r2SCAN+rVV10 predicts that C36H28N2NiO2 (P-1, no. 2) has an electron effective mass for density of states calculations of 6.8 mₑ, a conduction-band effective DOS at 300 K of 4.4e+20 cm^-3, an E_CB2 − E_CB1 of 0.05 eV, a hole effective mass mp* of 8.4 mₑ, a density of states effective mass of holes of 9.4 mₑ and a NV (300 K) of 7.2e+20 cm^-3. r2SCAN+U gives adamite-type Co2(PO4)(OH) an electron effective mass for density of states calculations of 14 mₑ, a conduction-band effective DOS at 300 K of 1.3e+21 cm^-3, an energy separation to the next conduction band of the same spin of 0.20 eV, a hole effective mass mp* of 3.5 mₑ, a density of states effective mass of holes of 4.8 mₑ and a NV (300 K) of 2.6e+20 cm^-3. r2SCAN+U+rVV10 predicts that InCrVCl6 (P312, no. 149) has an electron effective mass for density of states calculations of 2.8 mₑ, a conduction-band effective DOS at 300 K of 1.2e+20 cm^-3, an energy separation to the next conduction band of the same spin of 0.09 eV, an energy offset to the CBM of the other spin channel of 1.42 eV, a hole effective mass mp* of 1.7 mₑ and a density of states effective mass of holes of 1.9 mₑ. r²SCAN gives BaMgAsF (P4/nmm, no. 129) an electron effective mass for density of states calculations of 0.49 mₑ, a conduction-band effective DOS at 300 K of 8.6e+18 cm^-3, an E_CB2 − E_CB1 of 0.60 eV, a hole effective mass mp* of 0.80 mₑ, a density of states effective mass of holes of 4.3 mₑ and a NV (300 K) of 2.2e+20 cm^-3. r2SCAN+rVV10 gives RbSrTmBr6 (P-31c, no. 163) an electron effective mass for density of states calculations of 7.3 mₑ, a conduction-band effective DOS at 300 K of 5e+20 cm^-3, an E_CB2 − E_CB1 of 0.00 eV, a hole effective mass mp* of 5.4 mₑ, a density of states effective mass of holes of 11 mₑ and a NV (300 K) of 9.7e+20 cm^-3. r2SCAN+U gives MnTiV4O12 (C2, no. 5) an electron effective mass for density of states calculations of 2.0 mₑ, a conduction-band effective DOS at 300 K of 7e+19 cm^-3, an energy separation to the next conduction band of the same spin of 0.09 eV, an energy offset to the CBM of the other spin channel of 0.44 eV, a hole effective mass mp* of 6.0 mₑ and a density of states effective mass of holes of 4.8 mₑ. r²SCAN gives Li2HfS3 (C2/m) an electron effective mass for density of states calculations of 0.68 mₑ, a conduction-band effective DOS at 300 K of 1.4e+19 cm^-3, an E_CB2 − E_CB1 of 0.57 eV, a hole effective mass mp* of 0.88 mₑ, a density of states effective mass of holes of 2.1 mₑ and a NV (300 K) of 7.5e+19 cm^-3. r2SCAN+rVV10 gives ordered K2.5Li0.5As (P6_3/mmc, no. 194) an electron effective mass for density of states calculations of 0.20 mₑ, a conduction-band effective DOS at 300 K of 2.2e+18 cm^-3, an E_CB2 − E_CB1 of 0.81 eV, a hole effective mass mp* of 4.1 mₑ, a density of states effective mass of holes of 11 mₑ and a NV (300 K) of 9.5e+20 cm^-3. r2SCAN+rVV10 predicts that Rb6AlP3 (P21/m) has an electron effective mass for density of states calculations of 0.28 mₑ, a conduction-band effective DOS at 300 K of 3.8e+18 cm^-3, an E_CB2 − E_CB1 of 0.75 eV, a hole effective mass mp* of 2.0 mₑ, a density of states effective mass of holes of 1.9 mₑ and a NV (300 K) of 6.3e+19 cm^-3. r²SCAN gives Li3Tl2RhO6 (C2/m, no. 12) an electron effective mass for density of states calculations of 0.85 mₑ, a conduction-band effective DOS at 300 K of 2e+19 cm^-3, an E_CB2 − E_CB1 of 1.87 eV, a hole effective mass mp* of 3.2 mₑ, a density of states effective mass of holes of 6.0 mₑ and a NV (300 K) of 3.6e+20 cm^-3. r2SCAN+U gives MgVF6 (C2, no. 5) an electron effective mass for density of states calculations of 15 mₑ, a conduction-band effective DOS at 300 K of 1.4e+21 cm^-3, an energy separation to the next conduction band of the same spin of 0.01 eV, an energy offset to the CBM of the other spin channel of 0.75 eV, a hole effective mass mp* of 9.6 mₑ and a density of states effective mass of holes of 6.3 mₑ. r²SCAN predicts that BaGa4O7 (C2/c, no. 15) has an electron effective mass for density of states calculations of 0.38 mₑ, a conduction-band effective DOS at 300 K of 5.8e+18 cm^-3, an E_CB2 − E_CB1 of 2.39 eV, a hole effective mass mp* of 2.5 mₑ, a density of states effective mass of holes of 8.1 mₑ and a NV (300 K) of 5.8e+20 cm^-3.